Calculated properties

- BaNd2Sc2O7 in No. 136: r²SCAN d_NN(Sc–O) 2.07 Å, d_NN(Nd–O) 2.29 Å, d_NN(Ba–O) 2.75 Å
- Ba3SrBi6Se13 in No. 11: r2SCAN+rVV10 d_NN(Bi–Se) 2.71 Å, d_NN(Sr–Se) 3.04 Å, d_NN(Ba–Se) 3.27 Å
- CrTaF6 in No. 225: r2SCAN+U d_NN(Ta–F) 1.92 Å, d_NN(Cr–F) 2.30 Å
- Li5CrBr8 in No. 65: r2SCAN+U d_NN(Cr–Br) 2.53 Å, d_NN(Li–Br) 2.65 Å
- Ce4AmN5 in No. 139: r²SCAN d_NN(Ce–N) 2.49 Å, d_NN(Am–N) 2.53 Å
- Rh3SnB in No. 127: r²SCAN d_NN(Rh–B) 2.08 Å, d_NN(Rh–Sn) 2.63 Å
- ScCoRh2B in No. 123: r²SCAN d_NN(Co–B) 1.95 Å, d_NN(Rh–B) 2.05 Å, d_NN(Sc–Rh) 2.82 Å
- Ba6PtAu2In in No. 146: r²SCAN d_NN(Ba–Pt) 3.16 Å, d_NN(Ba–Au) 3.30 Å, d_NN(Ba–In) 3.53 Å
- C15H12ClN3O in No. 2: r2SCAN+rVV10 d_NN(C–H) 1.08 Å, d_NN(C–O) 1.22 Å, minimum N–N interatomic distance 1.30 Å, d_NN(C–N) 1.36 Å, minimum C–C interatomic distance 1.38 Å, d_NN(C–Cl) 1.74 Å
- FrBiPo2 in No. 166: r2SCAN+rVV10 d_NN(Bi–Po) 3.24 Å, d_NN(Fr–Po) 3.92 Å
- ScHf5Zr2 in No. 42: r²SCAN minimum Hf–Hf interatomic distance 3.13 Å, d_NN(Hf–Zr) 3.14 Å, d_NN(Sc–Hf) 3.14 Å
- CrRu3P2 in No. 26: r²SCAN d_NN(Ru–P) 2.25 Å, d_NN(Cr–P) 2.47 Å
- Mg2Nb2Ir3 in No. 166: r²SCAN d_NN(Nb–Ir) 2.61 Å, d_NN(Mg–Ir) 2.80 Å
- VMoRh2 in No. 65: r²SCAN d_NN(Mo–Rh) 2.70 Å, d_NN(V–Rh) 2.70 Å
- GeH2I2 in C2/m: r2SCAN+rVV10 minimum H–H interatomic distance 0.74 Å, d_NN(Ge–I) 3.00 Å
- CsBeVSe3 in No. 63: r2SCAN+rVV10 d_NN(Be–Se) 2.23 Å, d_NN(V–Se) 2.58 Å, d_NN(Cs–Se) 3.55 Å
- Zr4Ru2Rh in No. 166: r²SCAN d_NN(Zr–Ru) 2.76 Å, d_NN(Zr–Rh) 2.83 Å
- FrAu2As in No. 63: r2SCAN+rVV10 d_NN(Au–As) 2.45 Å, d_NN(Fr–Au) 3.65 Å
- Ba6PtTi5O18 in No. 156: r²SCAN d_NN(Ti–O) 1.88 Å, d_NN(Pt–O) 1.99 Å, d_NN(Ba–O) 2.77 Å
- Cs2HgIn2Br6 in No. 2: r2SCAN+rVV10 d_NN(In–Br) 2.57 Å, d_NN(Cs–Br) 3.62 Å, d_NN(Hg–Br) 3.65 Å
- Ca2MgSbN in P4/mmm: r²SCAN d_NN(Mg–N) 2.15 Å, d_NN(Ca–N) 2.45 Å, d_NN(Ca–Sb) 3.26 Å
- Ba2LuPaO6 in No. 225: r²SCAN d_NN(Pa–O) 2.17 Å, d_NN(Lu–O) 2.19 Å, d_NN(Ba–O) 3.08 Å
- Ti6CuZn in No. 123: r²SCAN d_NN(Ti–Cu) 2.80 Å, minimum Ti–Ti interatomic distance 2.80 Å, d_NN(Ti–Zn) 2.82 Å
- Hf2Pt9Au in P4/mmm: r²SCAN d_NN(Hf–Pt) 2.76 Å, minimum Pt–Pt interatomic distance 2.81 Å, d_NN(Pt–Au) 2.82 Å